Task: estimate the DFT-LDA result for CoSb6Te2 (#189) (at 4 GPa).
Answer: ΔV/V0 -6.043 %

Q: What does DFT (PBEsol) give for 4H-silicon carbide (at 7.5 GPa)?
A: The ΔV/V0 is -3.120 %.